- Al1 Co2 Li1 O4 (Cmmm), element: Li: harmonic phonons (r2SCAN+U, with PBEsol+U's Born charges) root-mean-square displacement of Li along one axis at 0 K by r2SCAN+U 0.0985 Å, root-mean-square displacement of Li along one axis at 298 K by r2SCAN+U 0.142 Å